Simulation summary

| Compound | Space group | Theory | ΔE<sub>f</sub> [eV/atom] |
|---|---|---|---|
| TiMoCoAl | Pmmm | WC | -0.3 |
| Ga<sub>4</sub>Sb<sub>3</sub>Bi | Cm | GGA-PBEsol | -0.1 |
| ordered WS<sub>0.25</sub>Se<sub>1.75</sub> | P3m1 | r²SCAN+D3(BJ) | -0.7 |
| Al<sub>2</sub>In<sub>2</sub>NAs<sub>2</sub>Sb | Pmm2 | PET-OMAD-S (machine-learned potential) | -0.1 |